Simulation summary

## wurtzite InP, uniaxial [0001] strain of -1%
r2SCAN results
remark: doubtful
mean clamped-ion dielectric constant: 9.302
lab value: unstrained InP (cubic, F-43m): electronic permittivity = 9.61

## HgZnSSe (R3m)
PBEsol results
a-axis length: 4.033 Å
c-axis lattice parameter: 20.28 Å
mass density: 6.575 g/cm^3
average nearest-neighbour interatomic distance: 2.442 Å
minimum distance from Se to its nearest neighbors: 2.433 Å
maximum first-shell bond length around selenium: 2.613 Å